Simulation summary

1. As4 Be1 Sn2 Zn1 (space group I-4, no. 82): r2SCAN meta-GGA electronic part of the relative permittivity at the r²SCAN level 12.40
2. Sr2PbO4 (space group Pbam): r2SCAN meta-GGA electronic part of the relative permittivity at the r²SCAN level 4.26
3. ZnAlON (space group Pca21): r2SCAN meta-GGA electronic part of the relative permittivity at the r²SCAN level 4.11
4. LiTaO2 (space group R3m): r2SCAN meta-GGA electronic part of the relative permittivity at the r²SCAN level 7.31
5. Cd2 Se3 Te1 Zn2 (space group C2, no. 5): r2SCAN meta-GGA electronic part of the relative permittivity at the r²SCAN level 6.86
6. tellurium pentoxide (Te2O5) (space group P2_1, no. 4): r2SCAN meta-GGA electronic part of the relative permittivity at the r²SCAN level 4.06
7. defect chalcopyrite zinc gallium telluride: r2SCAN meta-GGA electronic part of the relative permittivity at the r²SCAN level 9.07
8. Cd3 Te4 Zn1 (space group I-42m, no. 121): r2SCAN meta-GGA electronic part of the relative permittivity at the r²SCAN level 7.55
9. Cd5OS4 (space group I-4m2): r2SCAN meta-GGA electronic part of the relative permittivity at the r²SCAN level 5.70
10. niningerite (magnesium sulphide): r2SCAN meta-GGA electronic part of the relative permittivity at the r²SCAN level 4.90 [expt.: electronic permittivity 5.11 (rock-salt)]
11. chalcopyrite copper gallium ditelluride: r2SCAN meta-GGA electronic part of the relative permittivity at the r²SCAN level 11.69 [expt.: electronic permittivity 8 (298 K, from refractive index squared)]
12. CuCdGaS3 (space group Cm): r2SCAN meta-GGA electronic part of the relative permittivity at the r²SCAN level 7.17